Simulation summary

- an O vacancy with added H and F near the interface of amorphous HfO2 on amorphous InGaZn4O7, 0.6 Å into the amorphous InGaZn4O7 from interface 1: hybrid DFT (HSE06) (remark: one site in one model; a nearby site is lower; a lower state of another sort isn't counted; includes a wider rearrangement of the stack; a lower structure may be missing; not checked against measurements) binding energy (positive if bound) relative to a free H atom and a free F atom (charge +2 before and after) 7.93 eV, binding energy (positive if bound) relative to a free H atom and a free F atom (Fermi level at the VBM of amorphous InGaZn4O7) 7.93 eV, binding energy (positive if bound) relative to a free H atom and a free F atom (Fermi level at mid-gap of amorphous InGaZn4O7) 7.93 eV, binding energy (positive if bound) relative to a free H atom and a free F atom (Fermi level at the CBM of amorphous InGaZn4O7) 7.93 eV
- O-vacancy defect with H and F added, near the a-Al2O3/a-InGaZnO4 heterointerface, at a depth of 1.5 Å in amorphous InGaZnO4 from interface 1: HISS (remark: one site in one model; a nearby site is lower; a lower state of another sort isn't counted; a lower structure may be missing; not checked against measurements) binding energy (positive if bound) relative to a free H atom and a free F atom (charge +2 before and after) 8.80 eV, binding energy (positive if bound) relative to a free H atom and a free F atom (Fermi level at the VBM of amorphous InGaZnO4) 8.80 eV, binding energy (positive if bound) relative to a free H atom and a free F atom (Fermi level at mid-gap of amorphous InGaZnO4) 8.80 eV
- oxygen vacancy with added hydrogen and fluorine near the interface between amorphous SiO2 and amorphous InGaZnO4 (model 2), at a depth of 1.7 Å in amorphous SiO2 from interface 1: DFT (r2SCAN) (remark: one site in one model; includes a wider rearrangement of the stack; the defect moves or rebonds away from this site; not checked against measurements) binding energy (positive if bound) relative to a free H atom and a free F atom (charge +2 before and after) 8.15 eV, binding energy (positive if bound) relative to a free H atom and a free F atom (Fermi level at the VBM of amorphous InGaZnO4) 8.15 eV, binding energy (positive if bound) relative to a free H atom and a free F atom (Fermi level at mid-gap of amorphous InGaZnO4) 8.15 eV
- O vacancy with added H and F near the interface of amorphous Al2O3 on bixbyite In2O3(001), 0.0 Å inside the bixbyite In2O3 layer, measured from interface 1: DFT (r2SCAN) (remark: one site in one model; not checked against measurements) binding energy (positive if bound) relative to a free H atom and a free F atom (charge +2 before and after) 9.48 eV, binding energy (positive if bound) relative to a free H atom and a free F atom (charge 0 before and after) 7.63 eV, binding energy (positive if bound) relative to a free H atom and a free F atom (Fermi level at the VBM of bixbyite In2O3) 9.48 eV, binding energy (positive if bound) relative to a free H atom and a free F atom (Fermi level at mid-gap of bixbyite In2O3) 9.48 eV, binding energy (positive if bound) relative to a free H atom and a free F atom (Fermi level at the CBM of bixbyite In2O3) 9.11 eV
- O-vacancy defect with H and F added, near the a-Al2O3/a-In3GaZn2O8 heterointerface, at a depth of 0.4 Å in amorphous Al2O3 from interface 1: hybrid DFT (HSE06) (remark: one site in one model; a lower structure may be missing; not checked against measurements) binding energy (positive if bound) relative to a free H atom and a free F atom (charge +2 before and after) 7.43 eV, binding energy (positive if bound) relative to a free H atom and a free F atom (Fermi level at the VBM of amorphous In3GaZn2O8) 7.43 eV, binding energy (positive if bound) relative to a free H atom and a free F atom (Fermi level at mid-gap of amorphous In3GaZn2O8) 7.43 eV, binding energy (positive if bound) relative to a free H atom and a free F atom (Fermi level at the CBM of amorphous In3GaZn2O8) 7.43 eV
- an O vacancy with added H and F near the interface of amorphous HfO2 on amorphous InGa3Zn2O8, 0.7 Å into the amorphous InGa3Zn2O8 from interface 1: DFT (r2SCAN) (remark: one site in one model; includes a wider rearrangement of the stack; the passivant doesn't stay bonded at the defect; not checked against measurements) binding energy (positive if bound) relative to a free H atom and a free F atom (charge +1 before and after) 6.97 eV
- O-vacancy defect with H and F added, near the a-HfO2/a-In3GaZn2O8 heterointerface, at a depth of 0.5 Å in amorphous In3GaZn2O8 from interface 1: DFT (r2SCAN) (remark: one site in one model; a lower structure may be missing; not checked against measurements) binding energy (positive if bound) relative to a free H atom and a free F atom (charge +2 before and after) 8.73 eV, binding energy (positive if bound) relative to a free H atom and a free F atom (Fermi level at the VBM of amorphous In3GaZn2O8) 8.73 eV, binding energy (positive if bound) relative to a free H atom and a free F atom (Fermi level at mid-gap of amorphous In3GaZn2O8) 8.73 eV
- O-vacancy defect with H and F added, near the a-Al2O3/a-InGaZn4O7 heterointerface, at a depth of 0.1 Å in amorphous Al2O3 from interface 1: HISS (remark: one site in one model; a nearby site is lower; a lower state of another sort isn't counted; a lower structure may be missing; not checked against measurements) binding energy (positive if bound) relative to a free H atom and a free F atom (charge +2 before and after) 8.91 eV, binding energy (positive if bound) relative to a free H atom and a free F atom (Fermi level at the VBM of amorphous InGaZn4O7) 8.91 eV, binding energy (positive if bound) relative to a free H atom and a free F atom (Fermi level at mid-gap of amorphous InGaZn4O7) 8.91 eV